Computed values

With DFT (r2SCAN), we obtain for Ca$_{2}$Ir [C2/m, No. 12] a field gradient Vzz (Ir) of 5.19 ×10²¹ V/m², a field gradient's asymmetry (Ir) of 0.68, a quadrupole coupling size (Ir) of 102 MHz and a highest NQR line (Ir) of 55.1 MHz.
Calculations on Nb$_{2}$PtAu [I4/mmm, No. 139] with DFT (r2SCAN) yield a field gradient Vzz (Pt) of -16.9 ×10²¹ V/m² and a field gradient's asymmetry (Pt) of 0.00.
With DFT (r2SCAN), we obtain for In$_{6}$IrO$_{12}$ [R$\bar{3}$, No. 148] a field gradient Vzz (Ir) of 5.45 ×10²¹ V/m² and a field gradient's asymmetry (Ir) of 0.03.
Calculations on Ba$_{12}$SrAg$_{5}$ [Immm, No. 71] with DFT (r2SCAN) yield a field gradient Vzz (Sr) of 2.12 ×10²¹ V/m², a field gradient's asymmetry (Sr) of 0.20, a quadrupole coupling size (Sr) of 15.6 MHz and a highest NQR line (Sr) of 2.60 MHz.
With DFT (r2SCAN), we obtain for LaAu$_{4}$Cd$_{2}$ [I4/mmm, No. 139] a field gradient Vzz (Au) of 10.2 ×10²¹ V/m² and a field gradient's asymmetry (Au) of 0.03.
With DFT (r2SCAN), we obtain for MnNiPdPt [Pmmm] a field gradient Vzz (Pt) of 4.72 ×10²¹ V/m² and a field gradient's asymmetry (Pt) of 0.40.
Calculations on HgB$_{4}$O$_{6}$F$_{2}$ [P$\bar{1}$, No. 2] with DFT (r2SCAN) yield a field gradient Vzz (Hg) of -34.9 ×10²¹ V/m², a field gradient's asymmetry (Hg) of 0.42, a quadrupole coupling size (Hg) of 327 MHz and a highest NQR line (Hg) of 168 MHz.
With DFT (r2SCAN), we obtain for FeNiPt2 [I4/mmm] a field gradient Vzz (Pt) of 6.96 ×10²¹ V/m² and a field gradient's asymmetry (Pt) of 0.00.
With DFT (r2SCAN), we obtain for ScIrGe [P4/nmm, No. 129] a field gradient Vzz (Ir) of -1.75 ×10²¹ V/m² and a field gradient's asymmetry (Ir) of 0.00.
With r²SCAN+rVV10, we obtain for Sr$_{6}$AuAs$_{2}$N [P2$_{1}$/c, No. 14] a field gradient Vzz (Au) of -48.5 ×10²¹ V/m², a field gradient's asymmetry (Au) of 0.17, a quadrupole coupling size (Au) of 641 MHz and a highest NQR line (Au) of 322 MHz.
Calculations on PtAu2Sn6 [P-31m] with DFT (r2SCAN) yield a field gradient Vzz (Pt) of 6.17 ×10²¹ V/m², a field gradient's asymmetry (Pt) of 0.00, a field gradient Vzz (Au) of -3.90 ×10²¹ V/m², a field gradient's asymmetry (Au) of 0.00, a quadrupole coupling size (Au) of 51.6 MHz and a highest NQR line (Au) of 25.8 MHz.
Calculations on Ba$_{3}$IrIn$_{2}$ [C2/c, No. 15] with DFT (r2SCAN) yield a field gradient Vzz (Ir) of -43.2 ×10²¹ V/m², a field gradient's asymmetry (Ir) of 0.10, a quadrupole coupling size (Ir) of 852 MHz and a highest NQR line (Ir) of 427 MHz.
Calculations on C$_{7}$H$_{19}$Cl$_{2}$IrOP$_{2}$ [Pc, No. 7] with r²SCAN+rVV10 yield a field gradient Vzz (Ir) of -25.8 ×10²¹ V/m², a field gradient's asymmetry (Ir) of 0.35, a quadrupole coupling size (Ir) of 510 MHz, a highest NQR line (Ir) of 260 MHz, a field gradient Vzz (O) of -0.42 ×10²¹ V/m² and a field gradient's asymmetry (O) of 0.56.
Calculations on AgAu$_{2}$Zn$_{2}$ [C2/m, No. 12] with DFT (r2SCAN) yield a field gradient Vzz (Au) of -6.19 ×10²¹ V/m², a field gradient's asymmetry (Au) of 0.66, a quadrupole coupling size (Au) of 81.8 MHz and a highest NQR line (Au) of 43.8 MHz.
With r²SCAN+rVV10, we obtain for Tl$_{3}$OsCl$_{7}$ [Cm, No. 8] a field gradient Vzz (Os) of 35.6 ×10²¹ V/m², a field gradient's asymmetry (Os) of 0.07, a quadrupole coupling size (Os) of 741 MHz and a highest NQR line (Os) of 371 MHz.
Calculations on Yb2OsB6 [Pbam] with DFT (r2SCAN) yield a field gradient Vzz (Os) of 6.80 ×10²¹ V/m², a field gradient's asymmetry (Os) of 0.87, a quadrupole coupling size (Os) of 142 MHz and a highest NQR line (Os) of 79.2 MHz.